Simulation summary

Calculations on gaseous SiF2(OSiMe3) (name: difluoro(trimethylsiloxo)silicon) with ωB97M-V//ωB97X-D3(BJ) yield a Si 3s share of the orbital emptied by vertical ionization of 35 %, a Si 3p share of the orbital emptied by vertical ionization of 31 %, a F 2p share of the orbital emptied by vertical ionization of 14 %, a O 2p share of the orbital emptied by vertical ionization of 11 %, a share of the orbital emptied by vertical ionization that lies outside the free atoms' occupied shells of 6 % and a root-mean-square radius of the orbital emptied by vertical ionization of 1.6 Å. With r²SCAN+rVV10//rev-vdW-DF2, we obtain for the reaction CH3CH(CH3)OH* → CH3C(CH3)OH* + H* on Ru(0001) (remark: not checked against measurements) a reaction energy (each species adsorbed separately) of -0.24 eV. Calculations on a substitutional chlorine impurity (Cl_O) in amorphous InGaZnO$_4$ (parent site O, CN = 3: Zn (1.96 Å), In (2.03 Å), In (2.08 Å)) with DD-PBE0 (remark: a learned potential made the glass; not checked against measurements; one site in one model) yield a reaction energy of filling the O vacancy (negative if favourable) (from ½Cl2, charge 0 when empty and +1 when filled, Fermi level at the conduction band minimum) of -1.27 eV and a reaction energy of filling the O vacancy (negative if favourable) (from ½Cl2, charge +2 when empty and +1 when filled, Fermi level at the conduction band minimum) of -2.23 eV. With rev-vdW-DF2//r²SCAN+rVV10, we obtain for tris(dimethylamino)(methyl)silane adsorbed on amorphous Si$_3$N$_4$, surface groups: 4.3 NH$_2$/nm² + 4.3 NH/nm² (in-plane cell area 1.16 nm²) (remark: not checked against measurements; one patch of a glass that a learned potential made; the slab has a lower form) a molecular adsorption energy (negative if bound) of -0.70 eV. Calculations on wurtzite ZnO with 25% Be on the cation sublattice ((0001) film, -2% biaxial strain, one Zn$_{36}$Be$_{12}$O$_{48}$ SQS, single-domain) with r²SCAN+rVV10 (remark: not checked against measurements; linear only in small strains) yield a piezoelectric constant e33 of 0.60 C/m², a piezoelectric constant e31 of -0.81 C/m², a piezoelectric constant e15 of -0.56 C/m² and a piezoelectric constant e31,f of a clamped film of -1.08 C/m². Calculations on gaseous HOCH2CH2OH (name: ethylene glycol) with binary-encounter-Bethe (BEB) theory on Hartree-Fock orbitals with an ωB97M-V threshold (remark: not checked against measurements) yield an electron-impact ionization rate coefficient (Maxwellian electrons, kT = 2 eV) of 9.6e-17 m³/s, an electron-impact ionization rate coefficient (Maxwellian electrons, kT = 3 eV) of 9.5e-16 m³/s, an electron-impact ionization rate coefficient (Maxwellian electrons, kT = 5 eV) of 7.5e-15 m³/s and an electron-impact ionization rate coefficient (Maxwellian electrons, kT = 10 eV) of 4.7e-14 m³/s. With r2SCAN, we obtain for Pd on Ru's site in B2 RuAl (space group Pm-3m) (remark: not checked against measurements) a relaxation volume of 1.0 Å³, a slope of the formation energy with tensile biaxial strain in the (001) plane of -15 meV/% and a slope of the formation energy with tensile strain under uniaxial stress along [100] of -5 meV/%. With r²SCAN+rVV10, we obtain for the ZrB$_2$/o-HfO$_2$/ZrB$_2$ stack in short circuit ((001)-oriented Pca2_1 film, B-terminated (0001) electrodes) (8 cation planes thick, AlB2-type ZrB2 strained to fit the film, abrupt single-domain model, polarization counted from cubic fluorite, at the interface that the polarization points toward) (remark: not checked against measurements; the film reconstructed here) an areal density of contacts from the film's Hf to the electrode's Zr of 7.6 per nm², a shortest length of contacts from the film's Hf to the electrode's Zr of 3.80 Å and a mean length of contacts from the film's Hf to the electrode's Zr of 4.02 Å. With r2SCAN, we obtain for an O atom (bonded to 2 In and 2 Ga at 1.87 to 2.30 Å) in a-In–Ga–Zn–O with cation ratio In:Ga:Zn = 2:2:1 (quenched structure 5, no defects) (remark: such values missed their lab check; a learned potential made the glass) a quadrupole coupling C_Q of ¹⁷O of -1.77 MHz and a field-gradient asymmetry η of 0.75. With optB88-vdW//rev-vdW-DF2, we obtain for the reaction CH3CH2CH2CH2* → CH3CH2CH2CH* + H* on Si-terminated CoSi2(111) (remark: the same calculation in rev-vdW-DF2 missed its lab check) an activation barrier from the adsorbed reactant of 0.69 eV. With r²SCAN+rVV10, we obtain for a SrRuO$_3$/t-PbTiO$_3$ (P4mm)/SrRuO$_3$ (001) junction with RuO$_2$-terminated electrodes at zero bias (short circuit) (17 cation planes thick, ending in PbO, cubic perovskite SrRuO3 strained to fit the film, abrupt single-domain model, with Sr in place of all the outermost cations at its top interface, polarized toward the top interface, at the interface that the polarization points away from) (remark: not checked against measurements) a distance from the film's outermost cations to the electrode's first plane of 2.26 Å, a buckling of the electrode's first plane of 0.11 Å, a Bader charge of the nearer half of the electrode of -0.08 e/nm², a mean Bader charge of the film's outermost O of -1.12 e and a greatest height of the film's O beyond its outermost cations of 0.23 Å. Calculations on a Zn atom (bonded to 4 O; 2.81 Å from the defect) at an O vacancy holding one H (charge -1; as H on metal; the missing O was bonded to 1 In and 3 Zn; nearest metals Zn at 1.5 Å, Zn at 1.8 Å, In at 2.0 Å, Zn at 2.5 Å and Zn at 3.1 Å) in amorphous In-Zn oxide (In:Zn = 1:3) with r2SCAN (remark: not checked against measurements; a learned potential made the glass; it may ionize in a larger cell; metals trap two of the electrons, and in HSE06 such forms are almost never as stable as charge +1; without the cell's charged background, about 0.2 eV higher per unit of positive charge; with the core hole its sign may differ) yield an initial-state Zn 1s binding-energy shift (relative to its element's mean in the defect-free film) of 0.01 eV and an initial-state Zn 1s binding-energy shift (relative to the same atom without the defect) of 0.00 eV. With HSE06, we obtain for a Ga dangling bond (backed by two As and one O) near the interface of Al2O3 on cation-terminated In0.5Ga0.5As(001) (0.4 Å into the In0.5Ga0.5As from interface 1, the upper cation-terminated (001) face of In0.5Ga0.5As against Al2O3) (remark: one site in one model; one charge is only metastable; this method failed its lab check on Si and SiC) a transition level above valence band of In0.5Ga0.5As (+1/0) of 0.85 eV, a transition level below conduction band of In0.5Ga0.5As (+1/0) of -0.33 eV, a transition level above valence band of amorphous Al2O3 (+1/0) of 3.21 eV, a transition level below conduction band of amorphous Al2O3 (+1/0) of 2.23 eV, a transition level above valence band of In0.5Ga0.5As (0/-1) of 0.95 eV and a transition level below conduction band of In0.5Ga0.5As (0/-1) of -0.43 eV. With PBEsol, we obtain for HfO$_2$:(Al,Nb) in the polar Pca2₁ phase, on 12.5% and 12.5% of cation sites respectively (zero external stress, random alloy modelled by one Hf$_{24}$Al$_4$Nb$_4$O$_{64}$ SQS) (remark: not checked against measurements) a calculated band gap (counting any defect levels) of 3.08 eV. With PBE0-D3(BJ)/SMD//B3LYP-D4, we obtain for the aqueous cleavage of the Si-O bond of Si(OH)2-O in the ring Si(OH)2O(Si(OH)2O)3 (a cluster model of SiO2) by HF with H3O⁺ (3 further explicit waters, etchant at 1 mol/L, its parts already together, associative path) (remark: this method missed its lab check) a Gibbs energy of the product complex relative to the separated reactants (25 °C) of -11.0 kJ/mol. Calculations on gaseous [Sc(OiPr)3]2 with PBE0-D3(BJ) yield a shortest Sc-O distance (centre to ligand) of 1.870 Å, a longest Sc-O distance (centre to ligand) of 2.081 Å, an intrinsic atomic orbital charge on the central Sc of 1.37 e, a Bader charge on the central Sc of 2.10 e and a distance between the two central atoms of 3.175 Å.